First-principles data

Within DFT-HSE06, MgPt$_2$Zn$_2$Ga$_2$ (11-20) [R-3m] (6.5 Å film) (remark: doubtful: it includes the strain energy of another functional's geometry) is found to have a surface energy of 1.14 J/m2.

Y$_4$Al$_2$O (100) [I4/mmm] (9.1 Å film) was studied in SOGGA (remark: doubtful: it includes the strain energy of another functional's geometry), where its surface energy equals 1.23 J/m2.

MgIn$_2$ (001) [C2/c] (20.6 Å film) was studied in DFT-PBEsol, where its surface energy equals 0.63 J/m2.

The (110) surface of V5Cr4 [I4/mmm] (6.1 Å film) was studied in DFT-PBEsol, where its surface energy equals 3.15 J/m2.

Within vdW-DF-C09, LiC$_2$HO$_2$ (010) [P-1] (14.1 Å film) (remark: doubtful: it includes the strain energy of another functional's geometry) is found to have a surface energy of 0.48 J/m2.

LaAgSb$_2$ (100) [P4/nmm] (6.6 Å film) was studied in MACE-MPA-0 (machine-learned potential), where its surface energy equals 0.88 J/m2.

Within r2SCAN+SOC, the (110) surface of Mg3PtAu2 [P4/mmm] (6.7 Å film) (remark: doubtful: it includes the strain energy of another functional's geometry) is found to have a surface energy of 1.05 J/m2.

Within N12, the (110) surface of Sn2SSe2Te [Imm2] (10.9 Å film) (remark: doubtful: it includes the strain energy of another functional's geometry) is found to have a surface energy of 0.15 J/m2.

Within DFT-PBEsol, V$_4$Rh$_4$Co (001) [I4/mmm] (3.6 Å film) is found to have a surface energy of 2.82 J/m2.

Within DFT-r2SCAN, the (001) surface of PdAgF4 [P21/c] (11.2 Å film) is found to have a surface energy of 0.36 J/m2.

Within DFT-PBEsol, the (11-20) surface of MoRu7 [P-6m2] (5.4 Å film) is found to have a surface energy of 3.58 J/m2.

Within DFT-HSE06, Cd$_4$ZnS$_4$Se (010) [Imm2] (4.1 Å film) is found to have a surface energy of 0.31 J/m2.

MgScHf (100) [P4/nmm] (6.3 Å film) was studied in WC (remark: doubtful: it includes the strain energy of another functional's geometry), where its surface energy equals 1.56 J/m2.

Ni$_2$AuSn$_2$ (11-20) [P3m1] (4.3 Å film) was studied in DFT-HSE06 (remark: doubtful: it includes the strain energy of another functional's geometry), where its surface energy equals 1.06 J/m2.

VN (110) [I4$_1$md] (6.6 Å film) was studied in DFT-PBEsol, where its surface energy equals 3.46 J/m2.

Within DFT-r2SCAN, InAlSbAs (11-20) [P3m1] (13.0 Å film) is found to have a surface energy of 0.53 J/m2.

Within r2SCAN+D3(BJ)-ATM, the (010) surface of SrCa5S6 [C2/m] (18.1 Å film) is found to have a surface energy of 1.19 J/m2.

Within PET-MAD-S 1.6 (machine-learned potential), Li$_2$PbF$_6$ (11-20) [P-31m] (7.6 Å film) is found to have a surface energy of 0.91 J/m2.

Within DFT-r2SCAN, the (0001) surface of Ag3Zn3Al [P63/m] (8.9 Å film) is found to have a surface energy of 0.91 J/m2.

ScSe$_2$ (001) [C2/m] (20.9 Å film) was studied in DFT-r2SCAN, where its surface energy equals 0.38 J/m2.

Ca$_3$NiAl$_3$Si$_2$ (10-10) [P-62m] (11.8 Å film) was studied in BLYP (remark: doubtful: it includes the strain energy of another functional's geometry), where its surface energy equals 0.81 J/m2.

Within HISS, MgSiPAs (010) [Cc] (12.4 Å film) (remark: doubtful: it includes the strain energy of another functional's geometry) is found to have a surface energy of 0.88 J/m2.

Within DFT-r2SCAN, LiBaBi (11-20) [P6$_3$/mmc] (12.4 Å film) is found to have a surface energy of 0.66 J/m2.

Pb$_3$Sn$_2$S$_3$Se$_2$ (110) [I4mm] (5.9 Å film) was studied in WC (remark: doubtful: it includes the strain energy of another functional's geometry), where its surface energy equals 0.22 J/m2.